At the hybrid DFT (HSE06) level, the vacancy-H pair (V_N–Hᵢ) in h-BN (P6₃/mmc, No. 194) (at the measured lattice, charge +1, spin 1/2, about Cs symmetry, nucleus: B with 3 N at 1.42 to 1.45 Å, 2.5 Å from the atom with the most spin) (remark: this charge is never the stable one; in a test radical the isotropic part was over 25% off the all-electron value) shows an isotropic hyperfine parameter a for ¹¹B of 24.1 MHz and an A_dip(¹¹B) (A∥ = A_iso + 2A_dip) of 1.58 MHz.